DFT results

## LiPt2Al4 (R-3m)
r2SCAN results
net spin moment: 0.00 Bohr magnetons per atom

## Sc2Hf2CN3 (R-3m, no. 166)
r2SCAN results
bulk modulus: 233 GPa

## CsGe6Nb24Te24 (P2/m, no. 10)
r2SCAN+rVV10 results
net spin moment: 0.00 Bohr magnetons per atom

## Hf2SbN2 (C2/m, no. 12)
r2SCAN results
V/N: 19.2 Å^3/atom

## Cs4Li4CrMo3O16 (P-43m, no. 215), (111) surface plane, no spin
r2SCAN+rVV10 results
remark: perhaps lowered by a distortion
E_surf: 0.48 J/m²

## Sr3Cu2Mo4O16 (P-1, no. 2)
r2SCAN+U results
modulus of elasticity in shear: 22 GPa
Young modulus: 56 GPa

## chalcopyrite ZnSiP2 (I-42d, no. 122), (101) surface plane
r2SCAN+rVV10 results
E_surf: 1.21 J/m²

## Ti10Hg2PbB16 (P3m1)
r2SCAN results
heat of formation: -0.92 eV per atom

## K2SrNi4Ge4 (I4/mmm, no. 139)
r2SCAN+rVV10 results
V/N: 20.6 Å^3/atom

## Lu2NiSi6 (Cmmm)
r2SCAN results
modulus of elasticity in shear: 71 GPa
Young modulus: 173 GPa

## Bi2Ge2S5 (Pnma, no. 62), (302) surface plane
r2SCAN results
remark: may be polar
E_surf: 0.24 J/m²

## Zn2Ta2NF11 (Cmmm)
derived from HSE06, and from the study of self-trapping (r2SCAN, with the carrier's self-interaction removed), with any spin-orbit correction results
computed energy gap, corrected for any spin-orbit coupling, minus the depth of the self-trapped hole (STH) state measured from the VBM: 1.74 eV

## Ti7In2Ga2B8 (P-6m2, no. 187)
r2SCAN results
heat of formation: -0.82 eV per atom

## Sc4Zr2Ti3Al19 (Pmmm, no. 47)
r2SCAN results
bulk modulus: 101 GPa

## Hf2NbCo3 (R-3m, no. 166)
r2SCAN results
remark: with spin-orbit coupling
energy above the convex hull of competing phases: 141 meV atom⁻¹

## BeAl2SiO6 (Pmna, no. 53)
r2SCAN results
density: 3.65 g/cm³
energy above the convex hull of competing phases: 52 meV atom⁻¹
cohesive energy per atom: 6.39 eV per atom

## NaZr2CH2 (P-3m1, no. 164)
r2SCAN+rVV10 results
density: 4.38 g/cm³
energy above the convex hull of competing phases: 200 meV atom⁻¹
cohesive energy per atom: 4.82 eV per atom
DOS at the Fermi level: 0.34 per eV per atom

## Ca2(CN2)F2 (P-3m1)
r2SCAN+rVV10 results
bulk modulus: 84 GPa

## Zr2Ga (P6_3/mmc, no. 194), (0001) surface plane
r2SCAN results
E_surf: 1.86 J/m²

## Y2Os3BeSi4 (P-4m2, no. 115)
r2SCAN results
heat of formation: -0.66 eV per atom

## CsCe12O24 (P2/m, no. 10)
r2SCAN+U results
heat of formation: -3.65 eV per atom

## NaLi2TaO4 (C2/c, no. 15)
G0W0 from r2SCAN (with r2SCAN's spin-orbit coupling added) results
computed Eg^dir (G0W0+SOC): 7.32 eV
computed G₀W₀+SOC gap difference Eg(direct) − Eg(fundamental): 0.01 eV

## Rh7PdZn6Te (Pmm2, no. 25)
r2SCAN results
net spin moment: 0.00 Bohr magnetons per atom

## Fe9Zn (P4/mmm, no. 123)
r2SCAN results
V/N: 11.9 Å^3/atom

## Sr2ZnO3 (Imm2, no. 44)
r2SCAN results
heat of formation: -2.45 eV per atom

## TiNi2Cu (I4/mmm, no. 139)
r2SCAN results
bulk modulus: 195 GPa

## Cd13In2Se16 (I-42m, no. 121)
r2SCAN+rVV10 results
computed energy gap: 0.93 eV

## 2H-SiC
r2SCAN results
electron effective mass for density of states calculations: 0.58 m0
DOS effective mass md* for holes: 1.98 m0
electron effective mass in the lightest direction: 0.26 m0
electron effective mass in the heaviest direction: 0.43 m0
energy separation between the CBM and the opposite-spin conduction band edge: 0.00 eV
minimum energy spacing between the highest and second-highest valence bands near the band edge: 0.00 eV
measured: SiC (α, P63mc): electron mass 0.6 m_e (averaged effective mass)

## In12Ga11Si2P23 (P3m1)
r2SCANh results
computed Eg (with SOC): 0.68 eV

## YPd4Cu6Au2 (Cm, no. 8)
r2SCAN results
heat of formation: -0.33 eV per atom

## Fe2GaB2 (Cmmm, no. 65), compare: mixture
PBEsol results
GGA-PBEsol atomic volume: 8.96 Å^3/atom
PBEsol formation energy: -0.296 eV per atom
largest magnetic moment on any atom in GGA-PBEsol: 1.20 μB

## Sr7Ga2Sn23O32 (P1, no. 1)
HSE06 results
heat of formation: -1.59 eV per atom